DFT results

Within ωB97M-V//PBE0-D3(BJ), the gas-phase reaction Ti(NHMe)(OMe)3 → Ti(OMe)3 + NHMe (remark: not checked against measurements) is found to have a bond dissociation enthalpy, ΔH_298 of 296.4 kJ mol⁻¹, a reaction free energy at 298 K and 1 bar of 237 kJ mol⁻¹, a reaction free energy at 500 K and 1 bar of 195 kJ mol⁻¹ and a reaction free energy at 700 K and 1 bar of 154 kJ mol⁻¹.
Within r2SCAN-D4//ωB97X-D3(BJ), the gas-phase dissociative ionization e⁻ + GeF2(NH2)2 → GeF(NH2)2 + F⁺ + 2 e⁻ (remark: not checked against measurements) is found to have a 0 K thermochemical threshold energy of 22.96 eV.
The reaction Ta(NMe2)5 → TaC8H23N4* + C2H6N* + H* (in which further bonds part too; Ta(NMe2)5 = pentakis(dimethylamido)tantalum) on bare Mo(110) (1.12 nm² cell, gas at 10 Pa) was studied in transition-state theory on optB88-vdW//r2SCAN+rVV10 (remark: r2SCAN+rVV10 missed its lab check on sticking probabilities; a lower path may exist; other bonds change too), where its log10 kr (reverse reaction, kr in s⁻¹) at 250 °C equals -9.8 and its log10 of the reactive sticking coefficient at 250 °C equals 0.0.
A surface O atom (bonded to 3 Hf; 3.9 Å below the adsorbate-free surface's top heavy atom) beside intact adsorbed TaCl5 on amorphous HfO2 surface with OH at an areal density of 6.7 nm⁻² (coverage 0.84 per nm²) was studied in r2SCAN on r2SCAN+rVV10 geometries (remark: one small patch, and a learned potential made the glass; a bond of the surface opens), where its ground-state Bader charge of O equals -1.28 e and its net Bader charge of the core-ionized oxygen atom, core-hole charge included equals -0.78 e.
Within r2SCAN on r2SCAN+rVV10 geometries, a surface Ti atom (bonded to 5 N, and to Cl of the adsorbate; 0.1 Å above the adsorbate-free surface's top heavy atom) beside reacted ClF3 (split into Cl (on Ti) and 3 × F (on Ti)) on bare TiN(100) surface (coverage 0.86 per nm²) (remark: other products may be lower) is found to have a ground-state Bader charge of Ti of 1.95 e and a net Bader charge of the core-ionized titanium atom, core-hole charge included of 1.58 e.
A Zn atom (bonded to 4 O; 3.45 Å from the defect) at an O vacancy (charge 0; the missing O was bonded to 1 In, 1 Ga and 1 Zn; nearest metals In at 1.1 Å, Zn at 1.8 Å, Ga at 2.9 Å, Zn at 3.1 Å and Zn at 3.3 Å) in amorphous In-Ga-Zn oxide (In:Ga:Zn = 1:1:4) was studied in LAK on r2SCAN geometries (remark: such values missed their lab check; a learned potential made the glass), where its ⁶⁷Zn quadrupole coupling constant (C_Q) equals 26.7 MHz.
single Na atom on suspended single-layer 1H-MoSe2 with one V_Se in the top face (where it lands from above) was studied in r2SCAN+rVV10 (remark: this method missed its lab check), where its out-of-plane position relative to the sheet centre plane equals 2.74 Å.
the second transition state in the aqueous cleavage of the Si-O bond of Si(OH)3-OSi(OH)3 (a cluster model of SiO2) by water (helped by NH4⁺) (3 further explicit waters, etchant at 1 mol/L, associative path; at this point: H transfer) was studied in ωB97M-V/SMD//B3LYP-D4, where its Si–O(leaving group) Wiberg bond index equals 0.63, its IAO partial charge of the central Si equals 1.88 e and its net atomic charge of the leaving O from IAO population analysis equals -1.03 e.
the C–Rb pair (neutral atoms, isolated) (lowest electronic state found, head-on collision, by centre-of-mass energy) was studied in scalar-relativistic MP2 (remark: not checked against measurements), where its minimum approach distance at an energy of 1000 eV equals 0.390 Å and its minimum approach distance at an energy of 3000 eV equals 0.2417 Å.
Within DFT (r2SCAN), Pca2_1 ZrO2:(Gd,Si) with 12.5% Gd and 6.25% Si on the cation sublattice and 3.12% charge-compensating V_O on the O sublattice (stress-free, one quasi-random Zr26Gd4Si2O62 cell) (remark: not checked against measurements; the polar phase is strongly distorted) is found to have a one third of the trace of the optical dielectric tensor of 4.76.
P21/c monoclinic ZrO2 with 3.12% La and 3.12% Gd cation-site substitution and 1.56% compensating O-site vacancies (stress-free, one quasi-random Zr30LaGdO63 cell) was studied in DFT (LDA) (remark: not checked against measurements), where its energy relative to the polar orthorhombic Pca2_1 phase equals -19.2 meV per formula unit.
A Zn atom (bonded to 4 O; 2.42 Å from the defect) at interstitial H (charge +1; as a hydroxyl; nearest metals Zn at 2.3 Å, Zn at 2.4 Å, Zn at 2.5 Å, Zn at 2.7 Å and Zn at 2.7 Å) in amorphous Ga-Zn oxide (Ga:Zn = 1:5) was studied in HSE06 on r2SCAN geometries (remark: such values missed their lab check; a learned potential made the glass; includes a lasting rearrangement of the glass; the sign means little, as η is near 1), where its ⁶⁷Zn quadrupole coupling constant (C_Q) equals 39.0 MHz.
The etch step (*Ge)GeCl3 + HCl(g) → *GeH + GeCl4(g) (HCl breaking the last Ge-Ge back bond; once the site has reacted with 2 HCl) on Ge(111) with a full layer of Cl, one on each top Ge atom (1.25 nm² cell) was studied in r2SCAN+rVV10 (remark: not checked against measurements; includes the strain of a crowded layer; other bonds change too), where its E_rxn, isolated reactants to isolated products equals -1.34 eV, its reaction energy before product desorption, relative to the separated reactants equals -1.80 eV and its energy to desorb the gaseous product equals 0.46 eV.
Within r2SCAN-D4//ωB97X-D3(BJ), dissociative electron ionisation of isolated TiH2Cl2 to TiH2Cl⁺ + Cl + 2e⁻ (cation rearranged) (remark: not checked against measurements) is found to have a 0 K thermochemical threshold energy of 12.13 eV.
a freestanding ZrO2 membrane with (101) faces and 7 cation layers, derived from the centrosymmetric Pbcn polymorph (indexed on a 5.0 × 5.6 × 5.2 Å cell, bare) was studied in one-shot HSE06 on r2SCAN+rVV10 orbitals and geometries (remark: not checked against measurements; the Pbcn crystal isn't quite a minimum; the k-mesh can miss a band edge), where its ionization potential (IP) at the face with the higher vacuum level equals 7.28 eV, its IP (surface with the lower vacuum level) equals 6.68 eV, its electron affinity (E_vac − EC), higher-E_vac face equals 2.38 eV, its electron affinity relative to the lower of the film's two vacuum levels equals 1.78 eV and its computed electronic band gap (counting any surface states) equals 4.90 eV.
Within r2SCAN on r2SCAN+rVV10 geometries, a free-standing (11-20)-cut membrane of corundum-structured Al2O3 (R-3c) comprising 6 cationic layers (indexed on a 4.8 × 4.8 × 13.0 Å cell, at +2% biaxial strain, bare) (remark: not checked against measurements) is found to have a surface energy (mean of both faces, relative to the equally strained crystal) of 2.27 J m⁻², an energy relative to the bulk α (corundum, R-3c) phase without strain of 459.6 meV per cation, an energy of the equally strained crystal that it was cut from relative to the bulk α (corundum, R-3c) phase without strain of 23.6 meV per cation and an abs. face-to-face vacuum-level offset of 0.00 eV.
Within r2SCAN+rVV10, interstitial O at the coincidence interface of Si-terminated CoSi2(111) with two sheets of graphene (one solute atom per 1.10 nm², matched at 3:7 surface cells, rotated by 10.9°, graphene strained by 0.1% and 0.1%) (remark: not checked against measurements; an idealized interface, with no sites tried inside the graphene) is found to have an EFS^seg, bulk CoSi2 interstitial site to CoSi2 fracture surface (negative if bound) of -1.55 eV.
The reaction O-H* + Hf(NEtMe)4 → O-Hf(NEtMe)3* + HNEtMe (first ligand exchange) on hydroxylated wurtzite ZnO(10-10), with 3.0 terminal OH, 3.0 bridging OH and 3.0 H2O per nm² (1.34 nm² cell) was studied in RPBE//r2SCAN+rVV10 (remark: r2SCAN+rVV10 missed its lab check on barriers; a barrierless path may exist; includes a rearrangement after desorption), where its ΔE‡_overall, largest rise from any state to a subsequent one, desorption step included equals 1.32 eV.
A Ga atom (bonded to 4 O and 1 H; to 4 O without the defect; 1.57 Å from the defect) at an O vacancy holding one H (charge -1; as H on metal; the missing O was bonded to 2 In and 1 Ga; nearest metals Ga at 1.6 Å, In at 2.1 Å, In at 2.7 Å, Ga at 3.5 Å and Ga at 3.6 Å) in non-crystalline InGaZnO4 formed by cooling at 270 kelvin per picosecond was studied in HSE06 on r2SCAN geometries (remark: such values missed their lab check; a learned potential made the glass; it may ionize in a larger cell; metals trap two of the electrons, and in HSE06 such forms are almost never as stable as charge +1), where its ⁷¹Ga quadrupolar coupling constant C_Q equals 27.4 MHz.
2D In2Se3 (monolayer, structure type α-In2Se3) (at +1% biaxial strain, uniform polarization reversal at fixed lattice) was studied in DFT (LDA) (remark: not checked against measurements), where its switching barrier equals 47.01 meV per 5-atom cell.
Within ωB97M-V/SMD//B3LYP-D4 with no outer waters, the aqueous conversion of [Cu(C5H7O2)(OH)]⁻ (T-shaped, singlet, ligand bound by 2 carbonyl O) to [Cu(C5H7O2)(OH)]⁻ (linear, singlet, ligand bound by 1 carbonyl O) (ligand, in any protonation state: acetylacetonate) (remark: not checked against measurements) is found to have a standard Gibbs energy change at 25 °C of 3.0 kJ mol⁻¹.
Within scalar-relativistic r2SCAN, the Ge–Tl pair (neutral atoms, isolated) (lowest electronic state found) is found to have a highest occupied one-electron energy level at an internuclear separation of 0.35 Å of -3.67 eV, a highest occupied one-electron energy level at an internuclear separation of 0.4 Å of -4.98 eV, a highest occupied one-electron energy level at an internuclear separation of 0.45 Å of -2.44 eV, a highest occupied one-electron energy level at an internuclear separation of 0.5 Å of -2.93 eV, a highest occupied one-electron energy level at an internuclear separation of 0.6 Å of -2.38 eV and a highest occupied one-electron energy level at an internuclear separation of 0.7 Å of -2.14 eV.
the water-solvated [InCl2(OH)(H2O)3] complex (octahedral, singlet) was studied in ωB97M-V/SMD//B3LYP-D4 with 12 explicit outer waters, where its net IAO charge on the outer-sphere waters equals 0.22 e.
Within PBEsol + Boltzmann transport with a constant mean free path, B4La2Ni5 (C2/m) (r2SCAN structure, axes b < c < a) (remark: not checked against measurements) is found to have a transverse orbital magnetoresistance Δρ/ρ at Bλ = 100 T nm (averaged over three axes) of 1.2 %, a transverse orbital magnetoresistance Δρ/ρ at Bλ = 1000 T nm (averaged over three axes) of 35 %, a longitudinal orbital MR (three-axis average, field × mean free path = 100 T nm) of 0.60 % and a longitudinal orbital MR (three-axis average, field × mean free path = 1000 T nm) of 20 %.